Calculations on CN|Si1Ge1|F with 15×10¹² electrons per cm² with our DFT code (LDA, rigid bands) yield a Stark shift of the gap of -31 meV. With DFT-PBE, we obtain for the (111) surface of Ba3InN (space group Pm-3m, No. 221) a surface energy of 0.19 J/m². With r2SCAN+rVV10, we obtain for Y4Ni4I (space group Immm) a density of 6.26 g/cm³, a cohesive energy of 4.73 eV/atom and a states at Fermi level of 0.524 per eV per atom. Calculations on the Ag(100)/NiO/MgO/NiO heterostructure at −2% strain with VASP (PBE+U) yield a work function of 3.58 eV, an ordering energy of 72.1 meV and a work of separation of 0.422 J/m². With r2SCAN+rVV10, we obtain for In2La (space group Imma, No. 74) a magnetic moment of 0.12 μB per atom. With DFT-r2SCAN, we obtain for a neutral Al vacancy in Be4Al5B11O28 (space group P2) (Al-rich) a formation energy of 11.91 eV. With DFT-r2SCAN, we obtain for the (110) surface of NiZr2 (space group I4/mmm, No. 139) (spin-unpolarized) a surface energy of 1.72 J/m². With DFT-HSE06, we obtain for Cl7InPd (space group C222, No. 21) a calculated band gap of 2.26 eV. Calculations on K2Pt7 (space group R-3m) with DFT-r2SCAN yield a magnetic moment of 0.00 μB per atom. Calculations on InP: the InP(110) surface with 2 O and 1 S added, structure a3b37b with our DFT code (PBEsol) yield an energy from the start of 1.15 eV. Calculations on La2O4PPa (space group R-3m, No. 166) with DFT-r2SCAN yield a calculated band gap of 0.72 eV. Calculations on the (001) surface of AcBCNi (space group P4/nmm, No. 129) with RPBE yield an adsorption energy of H by RPBE of -0.20 eV. Calculations on the (001) surface of CsPPt4 (space group P4/mmm, No. 123) (different surface termination) with DFT-r2SCAN yield a surface energy of 0.78 J/m². With VASP (PBEsol), we obtain for SnO grown at 450 °C (anion share 1) with Na at a doping level of 10^17.5 cm⁻³ a log10 of the holes per cm³ of 19.35 and a supersaturation of -0.212 eV. Calculations on Li4S3Si2 (space group P-3m1, No. 164) with DFT-r2SCAN yield a formation energy of -1.11 eV per atom. With DFT-PBEsol, we obtain for a cation-initiated Mg2Cd2Se3Te-on-In2PAs heterostructure containing As–Cd atom pairs, with the substrate under −0.6% strain a size of the barrier's strain of 2.88 %. With DFT-r2SCAN, we obtain for Tb2Al3C3H2 (space group P6_3/mmc, No. 194) a formation energy of -0.51 eV per atom. With VASP (PBEsol), we obtain for Ge, doped with 10^20.2 cm⁻³ Ga, grown at 650 °C a log10 of the holes per cm³ of 20.20 and a supersaturation of -0.446 eV. Calculations on the (311) surface of cubic Laves phase Mg2Th with DFT-PBE yield a surface energy of 0.97 J/m². Calculations on ilmenite-type O3TiZn (space group R-3, No. 148) with r2SCAN+rVV10 yield a volume of 10.2 Å³ per atom. Calculations on H2NaO4V (space group Fdd2, No. 43) with DFT-r2SCAN yield a density of 2.64 g/cm³, an energy above competing phases of 40 meV/atom and a cohesive energy of 4.64 eV/atom. Calculations on monoclinic O4WZn with r2SCAN+rVV10 yield a density of 8.00 g/cm³, an energy above competing phases of -74 meV/atom and a cohesive energy of 5.76 eV/atom. Measurements on it find a density of 7.87 g/cm³. With DFT-PBE, we obtain for the (001) surface of Au4Ca5 (space group P2_1/c, No. 14) a surface energy of 0.62 J/m². Calculations on TlBiO2 (space group C2/c) with DFT-r2SCAN yield a formation energy of -1.05 eV per atom.